Formula & Symmetry & experiment & Theory & Result \\
\hline
HgSn$_7$ & P6/mmm & - & r2SCAN & density ρ 7.93 g cm⁻³; energy relative to the most stable decomposition products 137 meV per atom; atomisation energy per atom 2.77 eV per atom; DOS at E$_F$ 0.48 per eV per atom \\
rock-salt HfC & - & density = 12.67 g/cm³ (fcc), cohesive energy = 8.505 eV per atom (NaCl type) & r2SCAN+rVV10 & density ρ 12.74 g cm⁻³; atomisation energy per atom 8.32 eV per atom; DOS at E$_F$ 0.12 per eV per atom \\